Computed values

Q: What does GW (G₀W₀@PBE) give for Se (C2221) (+0.5% uniaxial strain along [100])?
A: The computed E_g is 1.48 eV.
In experiments on unstrained Se (grey (trigonal), P3121), the band gap is 1.8 eV.